Computed values

The point defect Be_Ti in TiN (space group Fm3̄m) was studied in r2SCAN (remark: not checked against measurements), where its solution energy of Be relative to bulk Be and bulk Ti equals 2.64 eV.

Within optB86b-vdW on r2SCAN geometries, Ca on Ti's site in Ti2N (space group P42/mnm) (remark: not checked against measurements) is found to have a solution energy of Ca relative to bulk Ca and bulk Ti of 2.85 eV.

an extra Ti atom in amorphous HfAl2O5 (charge +3, Fermi level at mid-gap, mean over cells' lowest sites) was studied in DD-PBE0 on r2SCAN geometries (remark: not checked against measurements; a learned potential made the glass; the glass settled further in some cells), where its solution energy (atomic Ti reference) equals -8.15 eV.

Within PBEsol on r2SCAN geometries, Ca on Ru's site in RuAl (space group Pm-3m) (remark: not checked against measurements) is found to have a solution energy of Ca relative to bulk Ca and bulk Ru of 2.37 eV.

Within PBEsol on r2SCAN geometries, Nb on Rh's site in RhAl (space group Pm-3m) (remark: not checked against measurements) is found to have a solution energy of Nb relative to bulk Nb and bulk Rh of 2.92 eV.

The bound vacancy–chlorine pair in V (space group Im3̄m) (relative to the vacancy-free host, Cl adjacent to 10 V, HCl as Cl source and H₂ as by-product) was studied in r2SCAN+rVV10 on rescaled r2SCAN geometries (remark: not checked against measurements; run without spin, though r2SCAN would give the crystal moments), where its E_sol (no ZPE) equals 1.75 eV and its energy of dissolution (r2SCAN ZPVE included) equals 1.74 eV.

Within PBEsol on r2SCAN geometries, the point defect Ge_Ni in Ni₂Si (space group Pnma) (most stable of the symmetry-inequivalent sites, chemical-potential limits from the pure elements or the onset of spontaneous vacancies, other compounds neglected) (remark: not checked against measurements) is found to have a dissolution energy of Ge from bulk Ge (Ni-rich) of 2.36 eV and a dissolution energy of Ge from bulk Ge (Si-rich) of 1.43 eV.

Within DD-PBE0 on r2SCAN geometries, one excess Ca atom in amorphous Si-rich silicon nitride (SiN) hydrogenated to 13 at.% H (charge state 0, ground-state site in each structural model, averaged over models) (remark: not checked against measurements; the glass is a bond-switching model) is found to have a solution energy (atomic Ca reference) of -2.67 eV.

Within r2SCAN, the point defect Cᵢ in TiSi₂ (space group Cmcm) (most favorable position, C surrounded by 3 Si and 2 Ti atoms, supplied by CH₄ decomposition with H₂ evolution) (remark: not checked against measurements) is found to have an E_sol (no ZPE) of 3.78 eV and an E_sol (with ZPE) of 3.23 eV.

Within r2SCAN, the point defect Sb_C in Ta₂C (space group P3̄m1) (chemical-potential range limited by precipitation of the pure elements or by vacancies forming spontaneously, without other compounds as competing phases) (remark: not checked against measurements) is found to have a dissolution energy of Sb from bulk Sb (Ta-rich) of 6.96 eV and a dissolution energy of Sb from bulk Sb (C-rich) of 9.15 eV.

The point defect Ca_Cu in Al₂Cu (space group I4/mcm) was studied in r2SCAN (remark: not checked against measurements), where its solution energy of Ca relative to bulk Ca and bulk Cu equals 3.28 eV.

Na on Ti's site in RuTi (space group Pm-3m) (rich limits set by the pure elements or spontaneous vacancies, ignoring other compounds) was studied in optB86b-vdW on r2SCAN geometries (remark: not checked against measurements; may not be converged with the cell's size), where its dissolution energy of Na from bulk Na (Ru-rich) equals 1.72 eV and its dissolution energy of Na from bulk Na (Ti-rich) equals 3.25 eV.

Within r2SCAN on r2SCAN+rVV10 geometries, one Kr atom in methyl-terminated OSG (SiCOH) with Me/Si = 1.0 (Si₂₂C₂₂O₃₃H₆₆ cell) (at the minimum-energy site of one simulation cell, centre 2.64 Å from the closest atom of the guest-free glass, closest contact Kr···H = 2.80 Å) (remark: not checked against measurements; the glass is a bond-switching model) is found to have an E(host + dissolved gas) − E(host) − E(free gas) of 0.02 eV.

Within r2SCAN, beryllium interstitial in amorphous Ni₆₀Nb₄₀ (relaxed from the largest voids, site-averaged) (remark: not checked against measurements; a learned potential made the glass) is found to have a heat of solution relative to bulk Be of -0.37 eV.

Within r2SCAN, the point defect Cd_Ni in Al₃Ni₂ (space group P3̄m1) (remark: not checked against measurements) is found to have a solution energy of Cd relative to bulk Cd and bulk Ni of 2.62 eV.

Within HSE06 on r2SCAN geometries, a single Rh interstitial in bond-switching amorphous SiO₂ of ordinary density (charge state 0, ground-state site in each structural model, averaged over models) (remark: not checked against measurements; the glass is a bond-switching model) is found to have a solution energy (atomic Rh reference) of -1.16 eV.